With RPBE, we obtain for iridium diffusion along the Σ5 (210)[001] symmetric tilt grain boundary in fcc rhodium (remark: the same calculation in r2SCAN missed its lab check) an E_m of the Ir–vacancy complex on Rh sites, ∥ [1-20] of 1.27 eV, a migration activation energy E_m of interstitial(cy) Ir parallel to [001] of 0.93 eV and a migration activation energy E_m of interstitial(cy) Ir parallel to [1-20] of 1.20 eV.